First-principles data

We ran DFT (PBEsol) on AgTlI2 in I4/mcm (+1% biaxial strain in the (001) plane, other dimensions held) and found that its lowest optical phonon at the zone centre (negative if imaginary) is 16.71 cm⁻¹.

When HfSSe in P3m1 is calculated with rev-vdW-DF2, the lowest optical phonon at the zone centre (negative if imaginary) is 99.43 cm⁻¹.

When HgPt3 in No. 221 (+1.6% biaxial (111) strain at constant perpendicular cell length) is calculated with DFT (PBEsol), the lowest optical phonon at the zone centre (negative if imaginary) is 89.43 cm⁻¹.

When hexagonal-diamond Ge in P63/mmc is calculated with GFN1-xTB (tight binding), the lowest optical phonon at the zone centre (negative if imaginary) is 49.12 cm⁻¹.

When lithium aluminum disulfide in No. 156 ((0001)-plane biaxial strain: -1.5%) is calculated with PET-OMat-S (machine-learned potential), the lowest optical phonon at the zone centre (negative if imaginary) is 88.28 cm⁻¹.

When wurtzite indium(III) phosphide is calculated with PET-OMat-S+D3(BJ) (machine-learned potential), the lowest optical phonon at the zone centre (negative if imaginary) is 48.48 cm⁻¹.

We ran DFT (PBE) on HgMg2SeTe2 in No. 119 ((001)-plane biaxial strain: +1.2%) and found that its lowest optical phonon at the zone centre (negative if imaginary) is 28.45 cm⁻¹.

We ran DFT (PBEsol) on GaBAs2 in R3m and found that its lowest optical phonon at the zone centre (negative if imaginary) is 82.07 cm⁻¹.

We ran DFT (PBEsol) on Cu3Au-type Ni3Pt and found that its lowest optical phonon at the zone centre (negative if imaginary) is 159.7 cm⁻¹.

When ordered HfSi1.5Ge2.5 in No. 160 is calculated with PET-MAD-S 1.6 (machine-learned potential), the lowest optical phonon at the zone centre (negative if imaginary) is -29.79 cm⁻¹.

When Sc2SeTe2 in R3m is calculated with DFT (LDA), the lowest optical phonon at the zone centre (negative if imaginary) is 61.43 cm⁻¹.

In the lab, BP (zinc-blende, F-43m) at ambient pressure shows an electronic permittivity of 8.2. We ran DFT (LDA) on wurtzite BP in P63mc (at 10 GPa) and found that its lowest optical phonon at the zone centre (negative if imaginary) is 208.4 cm⁻¹ and its mean electronic relative permittivity is 9.158.